DFT results

According to TM, iridium platinum germanide (IrPtGe) in P-62m, hexagonal has a calculated band gap of 0.00 eV.
At the PBEsol level, ordered K0.5Li0.5MgAs in P4mm, tetragonal shows a calculated band gap of 1.09 eV.
At the HSE06 level, Na3Cl2Br in P-3m1, trigonal shows a calculated band gap of 5.50 eV.
At the AM05 level, the Cu-Al compound CuAl3 in C2/c, monoclinic shows a calculated band gap of 0.00 eV.